{"compound": "Mg2ZnN2", "space_group": "I4/mmm, No. 139", "system": "(100) surface plane, 6.3 Å thick film", "method": "GAM", "computed band gap E_g [eV]": 0.0}
{"compound": "Ti3MnPd4", "space_group": "P4/mmm, No. 123", "system": "(110) surface plane, 10.9 Å thick film", "method": "DFT-PBEsol", "computed band gap E_g [eV]": 0.0}
{"compound": "LiBaP", "space_group": "P63/mmc", "system": "(11-20) surface, 11.2 Å film", "method": "HSEsol", "computed band gap E_g [eV]": 1.3}
{"compound": "YCuSTe", "space_group": "P21/c", "system": "(010) surface, 11.0 Å film", "method": "DFT-r2SCAN", "ionization energy [eV]": 5.3}
{"compound": "UBiTe", "space_group": "P4/nmm, No. 129", "system": "neutral bismuth on the uranium site, cell size N_atoms = 24", "method": "SCAN+rVV10", "electronic density of states near the Fermi level (within about 0.4 eV) [states/eV per atom]": 2.123, "spin polarization around the Fermi energy [%]": 89.60, "net spin magnetic moment per cell [μ_B]": 18.64, "maximum site-projected spin moment [μ_B]": 2.688}
{"compound": "cobalt distannide", "space_group": "I4/mcm, No. 140", "method": "PET-OMat-S (machine-learned potential)", "E_form [eV per atom]": -0.1}
{"compound": "CdHg2Se2Te", "space_group": "Cmc21", "system": "(100) surface, 19.8 Å film", "method": "HISS", "E_vac − E_CBM [eV]": 4.6}
{"compound": "In2SnS5", "space_group": "P1, No. 1", "system": "indium-site aluminum (site 1 of 2), sublattice concentration 1/8", "method": "PET-MAD-S 1.6 (machine-learned potential)", "substitution energy [eV]": -1.2}
{"compound": "TaPt2Pd", "space_group": "Pmmn, No. 59", "system": "tantalum-site tungsten, sublattice concentration 1/8", "method": "OFR2", "electronic density of states near the Fermi level (within about 0.4 eV) [states/eV per atom]": 0.486}
{"compound": "Sc4Ru3In", "space_group": "P4/mmm", "method": "DFT-HSE06", "electronic density of states near the Fermi level (within about 0.4 eV) [states/eV per atom]": 0.406}
{"compound": "MgIrP", "space_group": "P31m", "system": "neutral O interstitial, 27-atom cell, from the pure elements", "method": "MACE-MPA-0 (machine-learned potential)", "defect formation enthalpy ΔH_f [eV]": -0.1}
{"compound": "CdNiF4", "space_group": "Cmmm, No. 65", "system": "(010) surface plane, 10.4 Å thick film", "method": "LDA+U", "E_vac − E_CBM [eV]": 5.5}